First-principles data

r²SCAN molecular dynamics predicts that the recoil ejection of Mg from the surface of (100) surface of MgO, initially bare, where 5.7 O per nm² are each replaced by 2 Cl (PKA: Mg with 6 Mg–Cl bonds to the surface, depth from topmost atom: 1.42 Å, E_PKA = 11.52 eV, direction: outward normal, cell: 1.41 nm², temperature: 0 K, one trajectory) has a maximum restoring force on the Mg atom of 3.59 eV/Å, a magnesium height increase Δh at peak force of 2.76 angstrom, a trajectory angle to the surface normal upon detachment of the magnesium of 13 deg, a lateral KE of the ejected Mg as it comes clear of 0.04 eV, a slab KE as Mg clears the surface of 1.02 eV and a maximum substrate atom displacement at the moment of Mg escape of 1.32 angstrom.